Simulation summary

protonolysis reaction WF₅I(g) + HI(g) → WF₄I₂(g) + HF(g); ωB97X-D3(BJ); W–F interatomic distance for the bond that reacts in the first reactant: 1.84 angstrom; W–F Mayer bond order in the first reactant (reacting bond): 1.09; Hirshfeld partial charge on the W atom of the first reactant: 0.85 e; second reactant's reacting H–I bond length: 1.61 angstrom; MBO(H–I) for the reacting bond in the second reactant: 0.99
the reactant complex of the gas-phase abstraction WOF4 + GeH3 → WOF3 + GeH3F, doublet; ωB97X-D3(BJ); W-F internuclear distance for the bond broken in going from reactants to products: 1.86 angstrom; W-F Mayer bond order (bond broken by the reaction): 1.00; Ge-F bond distance (bond that forms during the reaction): 3.23 angstrom; Ge–F Mayer BO (bond made in the reaction): 0.00
transition state for the gas-phase protolysis reaction WH(O)F₃ + H₂ → WH₂(O)F₂ + HF, singlet reaction channel; ωB97X-V; interatomic distance R(W-F) of the cleaving bond: 2.15 angstrom; MBO of the breaking W–F bond: 0.45; length of the breaking H–H bond: 0.97 angstrom; breaking-bond H-H bond order (Mayer): 0.43; W···H separation in the nascent bond: 1.90 angstrom; Mayer bond order of the incipient W···H bond: 0.49
protonolysis reaction WOF₂I₂(g) + HI(g) → WOFI₃(g) + HF(g); ωB97X-D3(BJ); W–F interatomic distance for the bond that reacts in the first reactant: 1.85 angstrom; W–F Mayer bond order in the first reactant (reacting bond): 1.02; Hirshfeld partial charge on the W atom of the first reactant: 0.71 e; second reactant's reacting H–I bond length: 1.61 angstrom; MBO(H–I) for the reacting bond in the second reactant: 0.99